{"compound": "germanium-I", "system": "Ge interstitial (Ge(i)), at the measured lattice, charge +1, spin 1/2, about Cs symmetry, nucleus: Ge with 4 Ge at 2.44 to 2.45 Å, 5.68 Å from the atom with the most spin, mean of 2 alike", "method": "HSE06", "remark": "this charge is never the stable one; the isotropic part lacks core polarization", "isotropic ⁷³Ge hyperfine constant [MHz]": -11.2, "⁷³Ge dipolar hyperfine constant T (A∥ = a_iso + 2T) [MHz]": -1.31}
{"compound": "In-Ga-Zn oxide (amorphous, 2:2:1 metal atomic ratio)", "system": "O atom (of a hydroxyl; neighbours Ga at 1.82 Å (which has 4 O), In at 2.13 Å (6 O); H at 1.010 Å; 1.01 Å from the defect) at interstitial H (charge +1; as a hydroxyl; nearest metals Ga at 2.3 Å, Ga at 2.3 Å, Zn at 2.4 Å, Zn at 2.5 Å and In at 2.6 Å), 1 eV broadening, energies calibrated against the measured ZnO peak", "method": "LAK with a full core hole on r2SCAN geometries", "remark": "such values missed their lab check; a learned potential made the glass; includes a lasting rearrangement of the glass", "O K-edge onset energy (σ = 0.25 Mb) [eV]": 533.71, "O K-edge XAS centroid (528–548 eV) [eV]": 540.22, "1st peak energy in O K-XANES (of 3 peaks) [eV]": 535.6, "energy position of oxygen K-edge XANES peak 2 of 3 [eV]": 540.5, "photon energy at the 3rd of 3 O K-edge absorption maxima [eV]": 545.8}
{"compound": "reaction Co(tmeda)Cl2* + SiCl3* → Co(tmeda)Cl* + SiCl4* on Si-terminated CoSi2(111)", "system": "tmeda: tetramethylethylenediamine", "method": "r2SCAN+rVV10//rev-vdW-DF2", "remark": "this method puts whole depositions too far uphill", "ΔrE for separately adsorbed species [eV]": 0.51}
{"compound": "bare (110)-oriented tungsten surface", "system": "ordered monolayer of the amine C6H7N (R-NH2 → RNH2*, R = phenyl)", "method": "rev-vdW-DF2", "remark": "this kind of calculation missed its lab check", "grafting density giving the lowest per-molecule energy (of 3.54, 4.04 and 4.72) [molecules/nm²]": 4.04}
{"compound": "amorphous Al2O3 with 7.2 OH per nm²", "system": "C atom (bonded to 3 H and C; one of 3 alike) of intact adsorbed tBuCOOH, coverage 0.90 per nm²", "method": "HSE06 ΔSCF on r2SCAN+rVV10 geometries", "remark": "one small patch, and a learned potential made the glass; the surface is metastable, as it has a lower form", "C 1s BE (vs. E_vac of the adsorbate-free surface, one-point calibration to experiment) [eV]": 290.47}
{"compound": "an isolated pair of neutral Ti and Rh atoms", "system": "lowest electronic state found, relative to the separate atoms", "method": "scalar-relativistic Hartree-Fock", "remark": "not checked against measurements", "interaction energy ΔE_int at 0.6 Å [eV]": 958.8, "interaction energy ΔE_int at 0.7 Å [eV]": 536.3, "interaction energy ΔE_int at 0.8 Å [eV]": 303.6, "interaction energy ΔE_int at 0.9 Å [eV]": 178.0, "interaction energy ΔE_int at 1 Å [eV]": 107.3, "interaction energy ΔE_int at 1.1 Å [eV]": 65.65}
{"compound": "H2O on clean monoclinic WO3(001)", "system": "non-dissociative adsorption, θ = 0.92 nm⁻²", "method": "r2SCAN+rVV10", "adsorbate binding energy Eb (more negative = stronger binding) [eV]": -1.24}
{"compound": "cubic diamond (carbon)", "system": "Fe interstitial (Fe(i))", "method": "r2SCAN with HSE06 band edges", "remark": "a lower state may be missing; such peaks were too low in GaN", "Eem (radiative h⁺ capture, initial charge -1) [eV]": 3.40}